Crystal; System; Theory; Remark; C_Q (e²qQ/h) of ¹¹⁵In [MHz]
amorphous InGaZnO4 (cooled at 270 K/ps); "In atom (bonded to 5 O and 1 H; to 5 O without the defect; 1.88 Å from the defect) at interstitial H (charge -1; as H on metal; nearest metals Zn at 1.6 Å, In at 1.9 Å, Zn at 2.9 Å, In at 3.1 Å and Ga at 3.2 Å)"; LAK on r2SCAN geometries; "such values missed their lab check, which had only other elements; a learned potential made the glass; usually not the lowest form at this charge"; -213